First-principles data

crystal	symmetry	case	functional	remark	result
CaCdMg2Se4	Cm	-	PW91	doubtful: it includes the strain energy of another functional's geometry	energy of formation -1.2 eV/atom
Ti3Co3Ge2Si	P-6	+1% biaxial strain in the (0001) plane	SevenNet-0 (machine-learned potential)	-	energy relative to the unstrained cell 1.198 meV/atom; mean in-plane stress, positive in tension 1.350 GPa